Computed values

According to PBEsol ΔSCF on r²SCAN+rVV10 geometries, a surface Zr atom (bonded to 6 O, and to Cl of the adsorbate; 1.6 Å below the adsorbate-free surface's top heavy atom; one of 2 alike) beside the adsorbed product of the step O-H* + TiCl4 → O-TiCl3* + HCl on hydroxylated monoclinic ZrO2(-111), with 4.5 bridging OH per nm² (coverage 0.75 per nm²) (remark: its lab check passed, but had no case like this; the product may have lower forms; less sure for a transition metal in a compound) has a core-level Zr 3d5/2 binding-energy shift (relative to the substrate's own line) of 0.05 eV.
According to HSE06 ΔSCF on r²SCAN+rVV10 geometries, a Zr atom (in C9H17N2Zr; bonded to 2 N and 5 C, and to O of the surface) of the adsorbed product of the step O-H* + ZrCp(NMe2)3 → O-Zr(C5H5)(NMe2)2* + HNMe2 on Ge(100)(2×1) with 0.5 ML OH and 0.5 ML H paired on each dimer, with OH confined to one side of the row (coverage 0.78 per nm²) (remark: not checked against measurements; the product may have lower forms; less sure for a transition metal in a compound) has a core-level Zr 3d5/2 binding-energy shift (relative to Zr bonded to 3 N and 5 C in gaseous ZrCp(NMe2)3) of -0.26 eV.
At the HSE06 ΔSCF on r²SCAN+rVV10 geometries level, a Zr atom (bonded to 3 N and 5 C) of intact adsorbed ZrCp(NMe2)3 on amorphous Al2O3 with 7.2 OH per nm² (coverage 0.45 per nm²) (remark: not checked against measurements; one small patch, and a learned potential made the glass; the surface is metastable, as it has a lower form; at best metastable, as a reacted form is lower; a bond of the surface opens; less sure for a transition metal in a compound) shows a core-level Zr 3d5/2 binding-energy shift (relative to Zr bonded to 3 N and 5 C in gaseous ZrCp(NMe2)3) of 0.93 eV.
At the PBEsol ΔSCF on r²SCAN+rVV10 geometries level, a Zr atom (bonded to 4 N) of intact adsorbed Zr(NEtMe)4 on pristine molybdenum (110) substrate (coverage 0.65 per nm²) (remark: not checked against measurements; less sure for a transition metal in a compound) shows a core-level Zr 3d5/2 binding-energy shift (relative to Zr bonded to 4 N in gaseous Zr(NEtMe)4, after adding the adsorbate-free surface's work function) of -0.28 eV.
At the r²SCAN ΔSCF on r²SCAN+rVV10 geometries level, a Zr atom (bonded to 4 Cl, and to O of the surface) of intact adsorbed ZrCl4 on β-Si3N4(0001) with 6.0 OH and 6.0 NH per nm² (coverage 0.67 per nm²) (remark: not checked against measurements; the surface is metastable, as it has a lower form; a bond of the surface opens; less sure for a transition metal in a compound) shows a core-level Zr 3d5/2 binding-energy shift (relative to Zr bonded to 4 Cl in gaseous ZrCl4) of -1.29 eV, an initial-state part of the Zr 3d5/2 shift (relative to Zr bonded to 4 Cl in gaseous ZrCl4) of -0.31 eV and a final-state (screening) part of the Zr 3d5/2 shift (relative to Zr bonded to 4 Cl in gaseous ZrCl4) of -0.98 eV.